{"formula": "Ru(Me-amd)2(CO)2 adsorbed on Ru(10-15) precovered with 17.7 Si per nm²", "case": "1.69 nm² cell, Me-amd: N,N'-dimethylacetamidinate", "xc": "rev-vdW-DF2", "remark": "this method missed its lab check on clean surfaces; an adsorbed state may be short-lived; the layer is metastable; the clean surface was searched harder than the layer; it binds differently on the clean surface", "ΔΔE_ads vs. clean surface (positive = weaker binding) [eV]": 3.27}
{"formula": "Ru(EtCp)2 adsorbed on Al-terminated RuAl(100) precovered with 22.3 Ru per nm²", "case": "simulation cell of 1.61 nm² in the surface plane", "xc": "rev-vdW-DF2", "remark": "this method missed its lab check on clean surfaces; an adsorbate's ring lies on the surface, and has nearly left its metal; it may split as it lands; the search may have missed a lower arrangement of the layer; it binds differently on the clean surface", "ΔΔE_ads vs. clean surface (positive = weaker binding) [eV]": -4.60}
{"formula": "SiCl₄ adsorbed on Ni-terminated δ-Ni₂Si(100) (axes b < a < c) precovered with 2.9 CH₂CHCH₂ per nm²", "case": "simulation cell of 1.05 nm² in the surface plane", "xc": "r²SCAN+rVV10//rev-vdW-DF2", "remark": "the same calculation in rev-vdW-DF2 missed its lab check on clean surfaces; it binds differently on the clean surface", "ΔΔE_ads vs. clean surface (positive = weaker binding) [eV]": 0.63}
{"formula": "H2 adsorbed on Ni/Si-terminated NiSi(111) precovered with 1.9 (EtCp) per nm²", "case": "1.54 nm² cell", "xc": "RPBE//rev-vdW-DF2", "remark": "the same calculation in rev-vdW-DF2 missed its lab check on clean surfaces; the clean surface's cell may differ in width", "ΔΔE_ads vs. clean surface (positive = weaker binding) [eV]": 0.00}
{"formula": "SiH₃SiH₂SiH₂* on Si-terminated IrSi(011) (b < a < c) at a preadsorbed F coverage of 5.1 nm⁻²", "case": "simulation cell of 1.57 nm² in the surface plane", "xc": "r²SCAN+rVV10//rev-vdW-DF2", "remark": "the same calculation in rev-vdW-DF2 missed its lab check on clean surfaces; an adsorbate has partly split; an adsorbed state may be short-lived", "ΔΔE_ads vs. clean surface (positive = weaker binding) [eV]": 0.66}
{"formula": "Al(C₂H₅)₃ on EtCp-covered Al/Ni-terminated NiAl(110) (3.0 EtCp per nm²)", "case": "simulation cell of 1.64 nm² in the surface plane", "xc": "rev-vdW-DF2", "remark": "this method missed its lab check on clean surfaces; it may split as it lands; the clean surface's cell may differ in width; it binds differently on the clean surface", "ΔΔE_ads vs. clean surface (positive = weaker binding) [eV]": 0.08}
{"formula": "Mo(N(CH3)2)4 adsorbed on Mo(321) precovered with 5.4 Si per nm²", "case": "1.67 nm² cell", "xc": "r²SCAN+rVV10//rev-vdW-DF2", "remark": "the same calculation in rev-vdW-DF2 missed its lab check on clean surfaces; an adsorbed state may be short-lived; the clean surface was searched harder than the layer; it binds differently on the clean surface", "ΔΔE_ads vs. clean surface (positive = weaker binding) [eV]": 3.36}
{"formula": "CH₂CH₂OH on Rh(111) + 2.5 Me-amd/nm² precoverage", "case": "1.57 nm² cell, Me-amd: N,N'-dimethylacetamidinate", "xc": "RPBE//rev-vdW-DF2", "remark": "the same calculation in rev-vdW-DF2 missed its lab check on clean surfaces; the clean surface's cell may differ in width", "ΔΔE_ads vs. clean surface (positive = weaker binding) [eV]": 0.73}
{"formula": "AlI₃* on Al/Sc-terminated Al₃Sc(111) precovered with 4.3 N(CH₃)₂/nm²", "case": "simulation cell of 1.16 nm² in the surface plane", "xc": "optB88-vdW//rev-vdW-DF2", "remark": "the same calculation in rev-vdW-DF2 missed its lab check on clean surfaces; an adsorbed state may be short-lived; it binds differently on the clean surface", "ΔΔE_ads vs. clean surface (positive = weaker binding) [eV]": 1.60}
{"formula": "Al(CH₃)₂Cl on the CH₃O-modified Al₃Ta(110) slab (aluminum termination, initial CH₃O surface density 8.6 per nm²)", "case": "simulation cell of 1.4 nm² in the surface plane", "xc": "r²SCAN+rVV10//rev-vdW-DF2", "remark": "the same calculation in rev-vdW-DF2 missed its lab check on clean surfaces; an adsorbed state may be short-lived; the layer has a lower arrangement that the search missed; it binds differently on the clean surface", "ΔΔE_ads vs. clean surface (positive = weaker binding) [eV]": 1.14}
{"formula": "Co(acac)2 adsorbed on Si-terminated CoSi2(111) precovered with 5.4 Cl per nm²", "case": "1.49 nm² cell, acac: acetylacetonate", "xc": "rev-vdW-DF2", "remark": "this method missed its lab check on clean surfaces; it binds differently on the clean surface", "ΔΔE_ads vs. clean surface (positive = weaker binding) [eV]": -0.51}
{"formula": "Cu(acac)2 adsorbed on Al-terminated θ-CuAl2(001) precovered with 1.6 acac per nm²", "case": "1.83 nm² cell, acac: acetylacetonate", "xc": "r²SCAN+rVV10//rev-vdW-DF2", "remark": "the same calculation in rev-vdW-DF2 missed its lab check on clean surfaces; the surface itself rearranges; the layer rearranges into a higher form than its reference, and a lower one may exist; an adsorbed state may be short-lived; it may split as it lands; the clean surface was searched harder than the layer", "ΔΔE_ads vs. clean surface (positive = weaker binding) [eV]": 0.55}
{"formula": "Si₃H₈* on Mo₃Si(110) (Si-terminated) with 8.9 Cl per nm² pre-adsorbed", "case": "simulation cell of 1.35 nm² in the surface plane", "xc": "r²SCAN+rVV10//rev-vdW-DF2", "remark": "the same calculation in rev-vdW-DF2 missed its lab check on clean surfaces; it may split as it lands; it binds differently on the clean surface", "ΔΔE_ads vs. clean surface (positive = weaker binding) [eV]": 1.80}
{"formula": "WO₂Cl₂ adsorbed on Si-terminated tetragonal WSi₂(112) precovered with 4.8 CH₃ per nm²", "case": "simulation cell of 1.24 nm² in the surface plane", "xc": "optB88-vdW//rev-vdW-DF2", "remark": "the same calculation in rev-vdW-DF2 missed its lab check on clean surfaces; the surface itself rearranges; the layer rearranges into a higher form than its reference, and a lower one may exist; it may split as it lands", "ΔΔE_ads vs. clean surface (positive = weaker binding) [eV]": 1.71}
{"formula": "TiBr₄ on Si-terminated C54 TiSi₂(111) with a preadsorbed hydrogen density of 17.6 × 10¹⁴ atoms/cm²", "case": "simulation cell of 1.36 nm² in the surface plane", "xc": "optB88-vdW//rev-vdW-DF2", "remark": "the same calculation in rev-vdW-DF2 missed its lab check on clean surfaces; the surface itself rearranges; an adsorbed state may be short-lived; the layer has a lower arrangement that the search missed; the search may have missed a lower arrangement of the layer; may include a further rebuilding of the surface; it binds differently on the clean surface", "ΔΔE_ads vs. clean surface (positive = weaker binding) [eV]": 0.34}
{"formula": "HCl adsorbate on RuSi(110) in the CsCl structure, terminated by both Ru and Si, carrying 6.2 preadsorbed P per nm²", "case": "simulation cell of 0.97 nm² in the surface plane", "xc": "RPBE//rev-vdW-DF2", "remark": "the same calculation in rev-vdW-DF2 missed its lab check on clean surfaces; it binds differently on the clean surface", "ΔΔE_ads vs. clean surface (positive = weaker binding) [eV]": -0.09}
{"formula": "AlI₃ adsorbed on the mixed aluminum/iridium-terminated (110) face of IrAl already covered with 4.9 iodine atoms per square nanometer", "case": "simulation cell of 1.02 nm² in the surface plane", "xc": "RPBE//rev-vdW-DF2", "remark": "the same calculation in rev-vdW-DF2 missed its lab check on clean surfaces; it may split as it lands", "ΔΔE_ads vs. clean surface (positive = weaker binding) [eV]": 3.02}
{"formula": "AlH(CH3)2 adsorbed on Al-terminated Al3Ti(110) precovered with 15.0 F per nm²", "case": "1.4 nm² cell", "xc": "rev-vdW-DF2", "remark": "this method missed its lab check on clean surfaces; the surface itself rearranges; an adsorbed state may be short-lived; the layer has a lower arrangement that the search missed; may include a further rebuilding of the surface; it binds differently on the clean surface", "ΔΔE_ads vs. clean surface (positive = weaker binding) [eV]": 0.51}
{"formula": "TaF₅ on the CH₃-modified TaSi₂(101̄2) slab (silicon termination, initial CH₃ surface density 6.5 per nm²)", "case": "simulation cell of 1.53 nm² in the surface plane", "xc": "rev-vdW-DF2", "remark": "this method missed its lab check on clean surfaces; the surface itself rearranges; it binds differently on the clean surface", "ΔΔE_ads vs. clean surface (positive = weaker binding) [eV]": 0.28}
{"formula": "NbI₅/NbSi₂(101̄2) (Si-terminated, Si precoverage 13.7 nm⁻²)", "case": "simulation cell of 1.53 nm² in the surface plane", "xc": "rev-vdW-DF2", "remark": "this method missed its lab check on clean surfaces; the surface itself rearranges; an adsorbed state may be short-lived; it may split as it lands; the layer has a lower arrangement that the search missed", "ΔΔE_ads vs. clean surface (positive = weaker binding) [eV]": 0.84}
{"formula": "Si₂H₆ adsorbed on Co/Si-terminated CoSi(100) precovered with 1.3 iPr-amd per nm²", "case": "1.56 nm² cell, iPr-amd: N,N'-diisopropylacetamidinate", "xc": "rev-vdW-DF2", "remark": "this method missed its lab check on clean surfaces; it may split as it lands; an adsorbed state may be short-lived; the clean surface's cell may differ in width", "ΔΔE_ads vs. clean surface (positive = weaker binding) [eV]": 0.03}
{"formula": "AlI3 adsorbed on Al/Rh-terminated RhAl(110) precovered with 3.0 CH2CHCH2 per nm²", "case": "1.01 nm² cell", "xc": "r²SCAN+rVV10//rev-vdW-DF2", "remark": "the same calculation in rev-vdW-DF2 missed its lab check on clean surfaces; an adsorbed state may be short-lived; it may split as it lands", "ΔΔE_ads vs. clean surface (positive = weaker binding) [eV]": 0.68}